Computed values

## the reaction CH3CH2I* → CH3CHI* + H* on Ir(111) precovered with 2.9 CH2CHCH2 per nm², 1.03 nm² cell
optB88-vdW//rev-vdW-DF2 results
remark: not checked against measurements
reaction energy relative to isolated adsorbed species, without coadsorbate interactions: -0.03 eV

## SiHCl3* dissociating to SiHCl2* + Cl* on Ni/Si-terminated NiSi(111) at 0.6 iPr-dad/nm², 1.54 nm² cell, iPr-dad: 1,4-diisopropyl-1,4-diazabutadiene
optB88-vdW//rev-vdW-DF2 results
remark: not checked against measurements
reaction energy relative to isolated adsorbed species, without coadsorbate interactions: -1.49 eV

## splitting of SiCl2N(CH3)2* into N(CH3)2* + SiCl2* on the mixed cobalt/silicon-terminated CoSi2(110) surface
optB88-vdW//rev-vdW-DF2 results
remark: not checked against measurements
reaction energy relative to isolated adsorbed species, without coadsorbate interactions: 0.01 eV

## reaction Co(acac)2* → Co(CH3C(O)CHC(CH2)O)(acac)* + H* on Al/Co-terminated CoAl(110), acac: acetylacetonate
rev-vdW-DF2 results
remark: this method puts whole depositions too far uphill; the program warned about an electronic state
reaction energy relative to isolated adsorbed species, without coadsorbate interactions: -0.17 eV

## amorphous Si4O5N2, reaction Si-O + HBr → Si-Br + H-O of one molecule with one Si-O bond, at one 1.64 Å bond picked for a low transition state and for a low product, with the attacked Si bonded to 3 O and 1 N, and the leaving O to 2 Si at an angle of 94° to the bond
r²SCAN on r²SCAN+rVV10 geometries results
remark: the same calculation in r2SCAN+rVV10 missed its lab check on reaction energies; a learned potential made the glass
product-state energy with the free molecule plus empty glass as the zero of energy (negative = more stable): -0.10 eV

## the reaction Hf(CH3)2Cp2* → Hf(cyclo[CCHCHCHCH])(CH3)2(Cp)* + H* on Hf/N-terminated HfN(100)
RPBE//rev-vdW-DF2 results
remark: this method puts whole depositions too far uphill; an adsorbed state has a lower form, perhaps behind a barrier
reaction energy relative to isolated adsorbed species, without coadsorbate interactions: -0.59 eV

## hydrogenated amorphous silicon carbon nitride (SiCN:H) with 21 at.% H (model composition Si46N32C26H28), reaction Si-H + H2 → Si-H + H2 of one molecule with one Si-H bond, mean over 3 typical bonds
rev-vdW-DF2 on r²SCAN+rVV10 geometries results
remark: the same calculation in r2SCAN+rVV10 missed its lab check on reaction energies; the glass is a bond-switching model; this glass's gap and easiest reactions may be those of defects; an exchange, so it measures only a rearrangement of the glass
final-state energy relative to the free reactant molecule and pristine glass (by-product in the gas phase, negative if exoergic): 0.00 eV

## conversion of adsorbed CpRh(cod) plus adsorbed O into adsorbed CpRh(cyclo[CCH2CH2CHCHCH2CH2CH]) plus adsorbed OH on rhodium (100), cod: 1,5-cyclooctadiene
r²SCAN+rVV10//rev-vdW-DF2 results
remark: this method puts whole depositions too far uphill; an adsorbate's ring lies on the surface, and has nearly left its metal
reaction energy relative to isolated adsorbed species, without coadsorbate interactions: -2.38 eV

## silicon-rich amorphous SiN:H containing 13 at.% hydrogen (modeled as Si52N56H16), reaction Si-H + H2 → Si-H + H2 of one molecule with one Si-H bond, at one 1.49 Å bond picked for a low transition state, with the attacked Si bonded to 1 H, 2 N and 1 Si, and the leaving H to 1 Si
PBE0-D3(BJ) on r²SCAN+rVV10 geometries results
remark: the same calculation in r2SCAN+rVV10 missed its lab check on reaction energies; the glass is a bond-switching model; an exchange, so it measures only a rearrangement of the glass
final-state energy relative to the free reactant molecule and pristine glass (by-product in the gas phase, negative if exoergic): 0.00 eV

## 2×1-reconstructed Si0.5Ge0.5(100) surface, one F per dimer atom, etch step (*Ge)(*GeF)(*Si)SiF + F(g) → (*Ge)(*GeF)SiF2 + *Si• (F• breaking the Si-Si back bond), at a site where one Si atom starts bonded to F at 1.59, Si at 2.36, Ge at 2.39, Ge at 2.47 Å, 1.22 nm² cell
HSE06-D3(BJ)//r²SCAN+rVV10 results
remark: not checked against measurements; its electronic state is in doubt; one random arrangement of the alloy
reaction energy from the separated reactants to the product, at the best site found: -3.53 eV

## reaction Al(EtCp)Cl* → AlCl* + (EtCp)* on Al-terminated Ni2Al3(10-11)
optB88-vdW//rev-vdW-DF2 results
remark: this method puts whole depositions too far uphill
reaction energy relative to isolated adsorbed species, without coadsorbate interactions: -0.68 eV

## elementary step Al(CH3)2* + * → Al(CH3)* + CH3* on Al-terminated NiAl(100)
RPBE//rev-vdW-DF2 results
remark: this method puts whole depositions too far uphill
reaction energy relative to isolated adsorbed species, without coadsorbate interactions: -0.97 eV

## the reaction Pt(CO)* → Pt* + CO* on Pt(111)
RPBE//rev-vdW-DF2 results
remark: this method puts whole depositions too far uphill
reaction energy relative to isolated adsorbed species, without coadsorbate interactions: 0.54 eV

## AlN(10-10) passivated with a single OH on every outermost Al and a single H on every outermost N, etch step *NH + HBr(g) → Br (held as an anion, near the surface but with no covalent bond to it) + *NH-H (HBr splitting its H-Br bond), 0.93 nm² cell
rev-vdW-DF2//r²SCAN+rVV10 results
remark: not checked against measurements; other bonds change too; the surface is metastable, as it has a lower form
product energy minus the sum of the isolated reactant energies: -0.84 eV

## otherwise clean GaN(10-10), with one Mg atom in the nearest like top site that isn't bonded to the site, reaction CH3* + H* → CH4(g) (recombinative desorption) at two bonded surface atoms (Ga-CH3 and N-H), 1.32 nm² cell
r²SCAN+rVV10 results
remark: not checked against measurements
energy of reaction to the separated products: 1.48 eV
energy of reaction to the adsorbed products (desorption not included): 1.23 eV
ΔE_des of the gaseous product: 0.25 eV

## RuH2(PF3)4* + H* → RuH(PF3)4* + H2* on RuAl(110) (Al/Ru termination)
optB88-vdW//rev-vdW-DF2 results
remark: this method puts whole depositions too far uphill; a pose with a barely broken bond is lower
reaction energy relative to isolated adsorbed species, without coadsorbate interactions: -1.38 eV